DFT results

Crystal, Symmetry, Functional, Absorption of a small sphere in water (400 to 700 nm) [μm²/μm³], Absorption of a small sphere in water (700 to 1350 nm) [μm²/μm³]
Sc4CoAu, C2/c, r²SCAN, 16, 6.5
tetragonal MgZr3Cu4, I4/mmm, r²SCAN, 18, 7.4
ZrSnS2, R-3m, r²SCAN, 26, 8.6
tetragonal LaAu2Zn6, P4/mmm, r²SCAN, 12, 4.4
Rh6ZnGa5, Cmmm, r²SCAN, 15, 6.5
hexagonal ScHfSnC, P6_3mc, r²SCAN, 15, 5.5
Sr2Zn3In, Fmmm, r²SCAN, 38, 4.6
rhombohedral Sc4Ni2Cu, R-3m, r²SCAN, 20, 8.5
rhombohedral Pd15P2, R-3, r²SCAN, 17, 4.1
trigonal Au3Bi5Sb, P31m, r²SCAN+rVV10, 7.7, 1.6
trigonal Zn7Al2, P-31m, r²SCAN, 6.4, 0.50
orthorhombic Sc2Co5B4, Fmmm, r²SCAN, 17, 4.7
Y3ZnAl3Ge2, P-62m, r²SCAN, 11, 3.0
Mn2FeNiN, P4/mmm, r²SCAN, 13, 6.5
cubic HfRhPdIn, F-43m, r²SCAN, 14, 8.7
cubic NbMn4Zn, F-43m, r²SCAN, 12, 2.9
TiCo3Ir2Al2, P-4m2, r²SCAN, 9.4, 3.2
tetragonal BaRh2B2, I4/mmm, r²SCAN, 16, 8.3
monoclinic ZnInGa, C2/m, r²SCAN, 4.6, 1.5
TiRuRhGa, F-43m, r²SCAN, 6.7, 2.5
tetragonal YTi2Ge2, I4/mmm, r²SCAN, 15, 5.3
Sc3NiSi2, Pnma, r²SCAN, 19, 5.3
tetragonal Ni2PtZn4, I4/mmm, r²SCAN, 25, 4.0
orthorhombic Sr2ZnIn2, Amm2, r²SCAN, 28, 6.4